Calculated properties

Sc4InN5 (Immm) by DFT-r2SCAN -> hole eff. mass (directional harmonic avg.) 0.487 m_e
Al<sub>3</sub>PAs<sub>2</sub> (P3m1) by rSCAN -> hole eff. mass (directional harmonic avg.) 0.301 m_e
SrNiSO6 (P312) by DFT-PBEsol -> hole eff. mass (directional harmonic avg.) 2.504 m_e, isotropic shear modulus μ (Hill approximation) 62.92 GPa, VRH-averaged elastic modulus E 162.1 GPa, C<sub>11</sub> 268.8 GPa, C<sub>12</sub> 103.1 GPa
Lu<sub>4</sub>SiGe<sub>3</sub>O<sub>14</sub> (R-3m) by DFT-PBEsol -> hole eff. mass (directional harmonic avg.) 1.531 m_e, isotropic shear modulus μ (Hill approximation) 128.3 GPa, VRH-averaged elastic modulus E 322.6 GPa, C<sub>11</sub> 385.0 GPa, C<sub>12</sub> 133.7 GPa